Computed values

Crystal; Symmetry; Functional; Remark; Mixing enthalpy with respect to P42/mnm SnO2 and P42/mnm GeO2 [meV per atom]
ordered Sn0.25Ge0.75O2; Immm; rSCAN; doubtful: it includes the strain energy of another functional's geometry; 38.88